First-principles data

When a single Ta adatom on Mo(110) under 3% of biaxial tension is calculated with r2SCAN+rVV10, the nearest-neighbor Mo distance at the lowest-energy site is 2.47 Å, the adatom height at the lowest-energy site, relative to the outermost atom of the clean surface is 1.82 Å, the Bader charge at the most stable site is 0.21 e and the absolute value of the Hirshfeld-projected spin moment on the adatom, most stable site is 0.00 Bohr magnetons.
We ran DD-r2SCAN on the Sc–vacancy complex (ScSi–VSi) in 4H-carborundum (on two quasi-cubic Si lattice sites, total spin moment 1 μB in the 0 charge state and 2 μB in the -1 charge state) (remark: the same atoms are lower as another defect; the spin is unsure; may be a broken-symmetry spin state; such values missed their lab check) and found that its emission FWHM at 0 K for electron capture in charge state 0 is 0.36 eV and its FWHM at 0 K of the luminescence from hole capture by a centre of charge -1 is 0.43 eV.
When an N atom (in C4H12N2Sn; bonded to 2 C and Sn) of the adsorbed product of the step O-H* + O-Sn(NMe2)3* → (O)2Sn(NMe2)2* + HNMe2 (earlier: Sn(NMe2)4 binds at O-H and loses NMe2 as HNMe2) on rutile SnO2(110) hydroxylated to 4.7 terminal OH and 4.7 bridging OH per nm² (adsorbate coverage of 0.78 per nm²) is calculated with PBEsol ΔSCF on r2SCAN+rVV10 geometries (remark: its lab check passed, but had no case like this; the product may have lower forms), the E_B(N 1s) (adsorbate-free surface E_vac = 0, calibrated to one experimental line) is 403.76 eV.
We ran HSE06 on r2SCAN geometries on an O atom (bonded to 3 In and 1 Zn; 3.77 Å from the defect) at an O vacancy (charge 0; the missing O was bonded to 3 In; nearest metals In at 1.7 Å, In at 1.9 Å, In at 2.0 Å, In at 3.6 Å and Zn at 3.7 Å) in amorphous indium gallium zinc oxide with an atomic ratio of In:Ga:Zn = 3:1:1 (remark: such values missed their lab check; a learned potential made the glass) and found that its ¹⁷O quadrupolar coupling constant C_Q is -2.05 MHz.
We ran r2SCAN + Landauer transport on Ta impurity at the bcc W Σ5 (310)[001] symmetric tilt GB (substitutional solute on the W site, 3.15 atoms nm⁻²) (remark: this method missed its lab check on pure metals' clean boundaries; may not be converged) and found that its additional specific resistance due to the solute is 0.1 fΩ m², its Sharvin-corrected specific resistance is 1.23 fΩ m², its mean probability of electron backscattering at the interface is 51.8 % and its specific Landauer conductance (per unit area) is 0.4197 ×10¹⁵ S/m².
When the reaction Si-CH3 + H2S → Si-SH + CH4 of one molecule with one Si-CH3 bond in Si30C10O55H30 model of organosilicate glass (SiCOH) with a methyl-to-silicon ratio of 1:3 (one bond chosen as representative, 1.83 Å long, coordination 3 O + 1 C at the attacked Si and 3 H + 1 Si at the leaving C, angles to the bond at that C 110°, 111°, 112°) is calculated with r2SCAN on r2SCAN+rVV10 geometries (remark: the same calculation in r2SCAN+rVV10 missed its lab check on reaction energies; the glass is a bond-switching model), the reaction energy (relative to the gas-phase molecule and pristine glass, by-product in the gas phase, negative if exothermic) is -0.58 eV.
We ran B3LYP-D4/C-PCM on the first transition state in the aqueous cleavage of the Si-O bond of Si(C(CH3)3)(OH)2-OSiH3 (a cluster model of a low-k film or a silane's monolayer) by water (helped by H3PO4) (3 further explicit waters, etchant at 1 mol/L, associative path; at this point: Si-O forms and 2 H transfers) and found that its silicon–oxygen separation along the bond to the leaving group is 1.825 Å, its imag. freq. (abs. value) is 489 cm⁻¹, its forming Si–O bond distance is 2.079 Å and its attack angle relative to the bond to the leaving group is 168 °.
When a regular As-As bond with added Cl near the interface of Al2O3 on As-terminated In0.5Ga0.5As(001) (1.2 Å into the In0.5Ga0.5As from interface 1, the upper As-terminated (001) face of In0.5Ga0.5As against Al2O3) is calculated with DFT-HSE06 (remark: one site in one model; the passivant doesn't stay bonded at the defect), the net spin magnetic moment in charge state 0 is 1 Bohr magnetons, the nearest-neighbor distance of the Cl atom, to Al, charge state 0 is 2.185 Å, the IAO partial charge on Cl (charge state 0) is -0.30 e and the Hirshfeld spin population of the most spin-polarized atom, As, charge state 0 is 0.68 Bohr magnetons.
When an isolated Nb adatom on Ta(110) is calculated with transition-state theory on PBEsol with r2SCAN+rVV10's prefactor (remark: the same calculation in r2SCAN+rVV10 missed its lab check on barriers; functionals disagree on its spin), the site-to-site jump frequency per path along the easiest direction at 25 °C is 78000 s⁻¹, the site-to-site jump frequency per path along the easiest direction at 100 °C is 2.5e+06 s⁻¹, the site-to-site jump frequency per path along the easiest direction at 250 °C is 1.3e+08 s⁻¹ and the site-to-site jump frequency per path along the easiest direction at 400 °C is 1.2e+09 s⁻¹.
We ran DFT-HSE06 on the C–Zr complex (CSi–ZrSi) in quartz (silicon(IV) oxide) in P3221 (charge -1, spin 1/2, about C1 symmetry, nucleus: O with 2 Si at 1.60 Å, 2.72 Å from the atom with the most spin) (remark: a lower, rearranged state exists) and found that its oxygen-17 hyperfine interaction tensor eigenvalue closest to zero is -5.13 MHz, its ¹⁷O HFC principal value A_ii (second largest in magnitude) is -5.29 MHz, its ¹⁷O HFC principal value A_ii (greatest in magnitude) is -12.3 MHz and its core spin-polarisation contribution to A_iso(¹⁷O) is 1.45 MHz.
When an I atom (bonded to Co and Si of the surface) of reacted HfI4 (split into HfI3 (on Co and Si) and I (on Co and Si)) on Si-terminated bare CoSi2(111) surface (outermost trilayer Si-Co-Si) (adsorbate coverage of 0.91 per nm²) is calculated with PBEsol ΔSCF on r2SCAN+rVV10 geometries (remark: not checked against measurements; other products may be lower), the I 3d5/2 binding energy shift relative to I bonded to Hf in gas-phase HfI4 (work function of the adsorbate-free surface added) is -1.75 eV.
We ran LAK on r2SCAN geometries on an O atom (bonded to 1 In and 2 Ga; 3.04 Å from the defect) at an O vacancy (charge 0; the missing O was bonded to 1 Ga and 3 Zn; nearest metals Ga at 1.6 Å, Zn at 1.7 Å, Zn at 1.9 Å, Zn at 2.4 Å and Zn at 3.4 Å) in amorphous indium gallium zinc oxide with an atomic ratio of In:Ga:Zn = 2:1:3 (remark: such values missed their lab check; a learned potential made the glass) and found that its ¹⁷O quadrupolar coupling constant C_Q is 3.66 MHz.
We ran PBEsol on r2SCAN geometries on an additional indium atom in the amorphous La2Si2O7 matrix (most stable site in each amorphous cell, cell-averaged) (remark: not checked against measurements; a learned potential made the glass) and found that its (3+/+) level relative to the valence band maximum is 1.77 eV and its (+/0) level relative to the valence band maximum is 3.59 eV.
We ran DD-r2SCAN on Nb on Hf's site next to a vacancy of Hf in monoclinic HfO2 in P21/c (in its lowest form at each charge) (remark: not checked against measurements) and found that its lowest of the three principal elastic dipole components, charge -3, Fermi level pinned to the VBM (positive = lattice dilation) is 0.4 eV, its intermediate principal value of the force dipole tensor (elastic dipole, positive for dilation of the crystal) in the -3 charge state, E_F at the valence band top is 0.7 eV and its maximum eigenvalue of the elastic dipole tensor P_ij for q = -3 and E_F = E_VBM (positive = expansive) is 15.7 eV.
When the aqueous etch step in which the Si-O bond of the Al-silicate cluster SiF3-OAl(OH)2(H2O) is acid-hydrolyzed with H3O⁺ (1 M etchant, 3 more waters treated explicitly, associative channel) is calculated with r2SCAN-D4/SMD//B3LYP-D4 (remark: this method missed its lab check; includes the metal's uptake of water; the metal may hold too few waters; forms with a further bridge, which can be much lower, were left out), the reactant-complex free energy at 25 °C, referenced to the free reactants is -26.9 kJ/mol, the free energy of TS1 (Si–O formation with H transfer) relative to the isolated reactants at 25 °C is -12.2 kJ/mol, the Gibbs free energy of the first intermediate (adduct) relative to the separated reactants at 25 °C is -23.2 kJ/mol, the free energy at 25 °C of the second activated complex (2 hydrogen transfers) relative to the sum of the individual reactant free energies is -2.4 kJ/mol, the Gibbs free energy of the second intermediate (adduct) relative to the separated reactants at 25 °C is -10.9 kJ/mol and the ΔG(TS3, Si–O cleavage + H transfer) vs. separated reactants at 25 °C is 9.6 kJ/mol.
When the reaction O(g) → O(surface) on initially unpassivated silver (100) surface with oxygen adsorbed to an areal density of 3.0 atoms/nm² (1.33 nm² slab cell) is calculated with rev-vdW-DF2//r2SCAN+rVV10 (remark: r2SCAN+rVV10 missed its lab check), the ΔE_r averaged over coverage from 0 to this value is -3.90 eV.
When the P–F complex (P_N–F_i) in wurtzite gallium mononitride in P63mc (μ_tot(q = +3) = 0 μB, μ_tot(q = +2) = 1 μB, q = +3 in a metastable atomic configuration) is calculated with DD-r2SCAN (remark: it has rearranged away from the named sites; one charge is never the lowest (negative U)), the (3+/2+) level relative to the valence band maximum is 0.30 eV and the (3+/2+) level's depth below the conduction band minimum is 3.39 eV.
When an In atom (bonded to 5 O; 3.79 Å from the defect) at interstitial H (charge -1; as a hydroxyl; nearest metals Zn at 2.6 Å, In at 2.7 Å, Ga at 2.8 Å, Zn at 2.8 Å and In at 2.8 Å) in amorphous indium gallium zinc oxide with an atomic ratio of In:Ga:Zn = 5:1:6 is calculated with HSE06 on r2SCAN geometries (remark: such values missed their lab check, which had only other elements; a learned potential made the glass; it may ionize in a larger cell; metals trap two of the electrons, and in HSE06 such forms are almost never as stable as charge +1), the indium-115 quadrupolar coupling C_Q is -277 MHz.
We ran ωB97M-V/C-PCM//B3LYP-D4 on acid hydrolysis of the Si–N bond in the silicon nitride cluster model SiF3-NHSiH3 by H3O⁺ in aqueous solution (1 M etchant, 2 more waters treated explicitly, associative channel) (remark: this method missed its lab check) and found that its free energy of adduct intermediate IM3 with respect to the isolated reactants at 25 °C is -5.7 kJ/mol, its G_rel of TS4 (Si-O scission, H transfer, T = 25 °C, isolated reactants as zero) is 34.8 kJ/mol, its G(INT4, adduct) − G(separated reactants) at 25 °C is 16.7 kJ/mol, its Gibbs energy of the fifth transition state relative to the separated reactants (Si-N breaks and 2 H transfers, 25 °C) is 29.0 kJ/mol and its Gibbs free energy of the product complex relative to the separated reactants at 25 °C is -50.5 kJ/mol.
We ran HSE06 on r2SCAN geometries on an In atom (bonded to 5 O; to 6 O without the defect; 3.78 Å from the defect) at interstitial H (charge +1; as a hydroxyl; nearest metals Zn at 2.4 Å, Zn at 2.5 Å, In at 2.6 Å, In at 2.9 Å and Zn at 2.9 Å) in amorphous ternary oxide containing indium and zinc in a mole ratio of 1 to 3 (remark: such values missed their lab check, which had only other elements; a learned potential made the glass; includes a lasting rearrangement of the glass) and found that its indium-115 quadrupolar coupling C_Q is 290 MHz.
When an In atom (bonded to 5 O; 3.28 Å from the defect) at an O vacancy holding one H (charge -1; as H on metal; the missing O was bonded to 1 In, 1 Ga and 1 Zn; nearest metals Ga at 1.5 Å, Zn at 1.7 Å, In at 2.3 Å, Zn at 3.0 Å and Zn at 3.3 Å) in low-density amorphous InGaZnO4 (5.24 g/cm³) is calculated with DFT-r2SCAN (remark: such values missed their lab check, which had only other elements; a learned potential made the glass; it may ionize in a larger cell; metals trap two of the electrons, and in HSE06 such forms are almost never as stable as charge +1), the indium-115 quadrupolar coupling C_Q is -155 MHz and the η (EFG) is 0.68.
We ran r2SCAN+rVV10 on rev-vdW-DF2 geometries on an ordered monolayer of the phosphonic acid C18H39O3P (R-PO(OH)2 → RPO3H* + ½ H2, R = octadecyl) on clean ruthenium (0001) surface (4.54 molecules/nm², 2 per cell) (remark: not checked against measurements) and found that its average reaction energy per adsorbate (uncoated surface and gas as reference, negative = favourable) is -3.93 eV and its φ (uncoated substrate) is 5.16 eV.
We ran harmonic transition-state theory on optB88-vdW//rev-vdW-DF2 on the reaction Ta(CH3)3Cl2* → Ta(CH3)3Cl* + Cl* on Si-terminated TaSi2(10-12) precovered with 17.7 Ta per nm² (1.53 nm² cell) (remark: the same calculation in rev-vdW-DF2 missed its lab check on clean surfaces' barriers; the layer has a lower arrangement that the search missed; the barrier may be far too high, as the path may not begin at the reactant's lowest pose; the surface itself rearranges; may be too fast, as any rise to the separated fragments isn't counted) and found that its log10 of the reaction probability per incident gas molecule at 300 °C is 0.0.
When the ligand transfer F* + SiCl(CH3)3 → Cl* + SiF(CH3)3, which hands Cl to a top Mg atom (originally bonded to 5 F) on MgF2(110) facet (1.58 nm² slab cell) is calculated with r2SCAN+rVV10, the Bader atomic charge of the reacting magnesium atom in the transition-state structure is 1.79 e, the Bader atomic charge of the reacting fluorine atom in the transition-state structure is -0.89 e, the Bader atomic charge of the reacting silicon atom in the transition-state structure is 2.90 e and the Bader atomic charge of the reacting chlorine atom in the transition-state structure is -0.78 e.
We ran DFT-r2SCAN on Si substituting for Ga at the As core of the Lomer edge dislocation in gallium monoarsenide in F-43m (Burgers vector 1/2⟨110⟩, line along ⟨110⟩, glide plane (001), core structure: 5/7 ring, one defect per 16.0 Å of line) (remark: this method missed its lab check in Si; the clean dislocation would itself be charged; includes the potential of a charged line, which depends on the cell; the crystal between the cell's cores is strongly sheared) and found that its dislocation binding energy of the defect with charge +1, positive if attractive is 0.23 eV.
We ran HSE06 on r2SCAN+rVV10 geometries on ZnS with 33.3% cation-site Ca doping in the layered-hexagonal (h-BN-type) phase, layers held planar (fully relaxed Zn32Ca16S48 supercell, one special quasi-random structure) (remark: not checked against measurements) and found that its energy relative to the wurtzite-type (B4) structure is 144.1 meV per formula unit.
When P trapped at a vacancy of Mo in Mo3Al in Pm-3n (P next to 11 Mo and 1 Al, one Al atom moved from its own site to a site of Mo) is calculated with DFT-r2SCAN (remark: not checked against measurements), the interstitial P–vacancy binding energy without zero-point correction (positive = attractive) is 6.82 eV and the ZPE-corrected binding energy of interstitial phosphorus to the vacancy (positive for attraction) is 6.86 eV.
When a polar o-phase (Pca21) ZrO2 (001) film with 6 layers of metal ions and vacuum on both sides (c-axis polarization, (1×2) surface cell, passivated with 2 OH⁻ at the positive polar face and 2 H⁺ at the negative polar face, 1 Nb on Zr sites plus 1 N on O sites in a 53 Å² cell, dopants in the top cation layer at the negative polar face) is calculated with r2SCAN on r2SCAN+rVV10 geometries (remark: not checked against measurements; sensitive to the arrangement of H), the change in the vacuum level difference across the slab relative to the undoped slab (positively polarised face minus negatively polarised face) is -1.07 eV.
We ran r2SCAN+rVV10 on an isolated Hf adatom on Cl-terminated Si(100)-(2×1) (one Cl per dimer atom) (remark: the adatom is only metastable, as it can enter the surface; the adatom is metastable, as it's lower once it enters or rearranges the surface; it lies within the top layers, so is no ordinary adatom) and found that its nearest-neighbor Cl distance at the lowest-energy site is 2.60 Å, its adatom height at the lowest-energy site, relative to the outermost atom of the clean surface is -2.12 Å, its Bader charge at the most stable site is 1.46 e and its absolute value of the Hirshfeld-projected spin moment on the adatom, most stable site is 0.66 Bohr magnetons.
We ran DFT-HSE06 on near-interface oxygen vacancy in a-La2O3/a-SiO2 (0.5 Å from interface 1 on the amorphous La2O3 side) (remark: one site in one model; this method missed its lab check) and found that its ε(+1/0) − E_VBM, a-La2O3 is 2.14 eV.
When one NH3 molecule in amorphous TiSi2O6 (at one cell's lowest site, centred 2.28 Å from the nearest atom of the undisturbed glass, closest contact N to Si 1.95 Å, at rest) is calculated with r2SCAN+rVV10 (remark: a learned potential made the glass), the largest harmonic wavenumber of the guest species with the host immobilized is 3490 cm⁻¹, the ω_harm of the guest (2nd highest mode, fixed host) is 3480 cm⁻¹, the 3rd highest harmonic eigenfrequency of the guest with the glass immobilised is 3390 cm⁻¹, the harmonic vibrational frequency of the guest's 4th highest mode with the glass atoms frozen is 1610 cm⁻¹, the harmonic vibrational frequency of the guest's 5th highest mode with the glass atoms frozen is 1600 cm⁻¹ and the harmonic vibrational frequency of the guest's 6th highest mode with the glass atoms frozen is 1360 cm⁻¹.
When an In atom (bonded to 5 O at 2.09 to 2.18 Å) in amorphous In-Zn oxide (In:Zn = 5:1) (defect-free, quenched sample 3) is calculated with r2SCAN with semicore states (remark: such values missed their lab check, which had only other elements; a learned potential made the glass), the indium-115 quadrupolar coupling C_Q is 237 MHz.